interstitial O2 molecule in amorphous In-Ga-Zn oxide (In:Ga:Zn = 5:1:6) by HSE06 hybrid DFT (remark: a learned potential made the glass; not checked against measurements, and a related check on crystals missed) -> standard deviation of the (0/-2) charge transition level across sites adjacent to voids 0.17 eV, standard deviation of the (0/-1) charge transition level across sites adjacent to voids 0.05 eV, standard deviation of the (-1/-2) charge transition level across sites adjacent to voids 0.34 eV
wurtzite GaN [P63mc], Fe on Ga's site, charge 0, spin 5/2, about C3v symmetry, nucleus: Ga with 4 N at 1.94 to 1.95 Å, 3.18 Å from the atom with the most spin, mean of 3 alike by HSE06 hybrid DFT (remark: the isotropic part lacks core polarization) -> A_iso(⁶⁹Ga) 6.21 MHz, axial hyperfine coupling constant b of ⁶⁹Ga (with A∥ = a + 2b) 0.98 MHz
α-PbO2-type TiO2 with 2 Al substituted for Ti and 1 O vacancy per 16 formula units, stress-free, lowest-energy arrangement identified by HSE06 on r2SCAN+rVV10 geometries (remark: the same calculation in r2SCAN+rVV10 missed its lab check; these methods wrongly put other TiO2 phases below rutile; the α-PbO2-type cell's phonons weren't tested) -> energy difference ΔE relative to the rutile structure 42.4 meV per formula unit
splitting of Mo(C6H6)2* into co-products Mo(C6H6)* and C6H6* on the (110) face of molybdenum by optB88-vdW//rev-vdW-DF2 (remark: the same calculation in rev-vdW-DF2 missed its lab check; the path may rise further; only an estimate, as no saddle converged) -> intrinsic activation energy of the surface step, from the adsorbed reactant 0.05 eV, transition-state energy referenced to the vapour-phase reactant -1.83 eV
the reaction TaI5* → TaI4* + I* on Si-terminated TaSi2(10-12) by RPBE//rev-vdW-DF2 (remark: this method puts whole depositions too far uphill; the surface itself rearranges) -> reaction energy for separately adsorbed reactants and products -1.15 eV
gas-phase reaction MoBr5 → MoBr4 + Br by PBE0-D3(BJ) -> BDE at 298 K 122.0 kJ mol⁻¹, molar reaction entropy Δ_rS_m at 298 K and 1 bar 121 J/(mol K)
dissociative (e,2e) ionization of gas-phase Zn(NH2) to NH2⁺ and neutral Zn by CCSD(T)//ωB97X-D3(BJ) (remark: not checked against measurements) -> Eth (thermochemical, 0 K) 12.18 eV
gaseous Hf(MeCp)2, name: bis(methylcyclopentadienyl)hafnium by ωB97M-V//ωB97X-D3(BJ) (remark: not checked against measurements; a ground state's spin is unsure) -> vertical IP 5.22 eV, AIE 5.05 eV, vertical electron affinity 0.03 eV